| Compound | Symmetry | Method | ωLO,max [cm⁻¹] |
|---|---|---|---|
| monoclinic AgAsO₂ | No. 5 | r2SCAN | 810 |
| monoclinic AgCuGa₂Te₂Se₂ | No. 5 | r²SCAN and r²SCAN+rVV10 | 243 |
| monoclinic SrBiCuOSe₂ | No. 11 | r2SCAN | 580 |
| hexagonal trisodium arsenide | No. 194 | r2SCAN | 224 |
| triclinic IrSi₃P₂ | No. 1 | r2SCAN | 555 |
| rhombohedral Sr₆Mn₅O₁₅ | No. 155 | r²SCAN+U and HSE06 | 726 |
| tetragonal CaZnNiF₆ | No. 102 | r²SCAN+U and HSE06 | 528 |
| InBr3 | C2/m | r²SCAN and r²SCAN+rVV10 | 225 |